Formula  Symmetry  Theory  Formation energy per atom [eV atom⁻¹]  experiment
YMoFe  R3̄m  r²SCAN  0.10  -
Mn2CuAl3  Cmmm  r²SCAN  -0.29  -
C₈H₁₄F₃PS  P1̄  r2SCAN+rVV10  -0.37  -
Cs8At3Br4  C2/m  r2SCAN+rVV10  -1.67  -
K₂Cu₂OsO₆  R3̄m  r²SCAN  -1.20  -
PbClF (lead chlorofluoride)  Pnma  r²SCAN  -2.02  PbClF (tetragonal, P4/nmm): formation enthalpy -1.84 eV/atom
KNaTl₂Br₈  I4̄  r2SCAN+rVV10  -1.01  -
TiCu4Zn  Pmmm  r²SCAN  -0.07  -